Computed values

compound  space group  system  functional  result
CH6BF4N3  R3m  at 3 GPa  HSE06+D3  mean NN distance 1.157 Å; shortest B–X distance (X in the first shell) 1.382 Å; largest B–ligand distance in the first coordination shell 1.404 Å
ZrPdAuIn  F-43m  +2% biaxial strain in the (111) plane, other dimensions held  DFT-r2SCAN  mean NN distance 2.887 Å; shortest Zr–X distance (X in the first shell) 2.887 Å; largest Zr–ligand distance in the first coordination shell 2.944 Å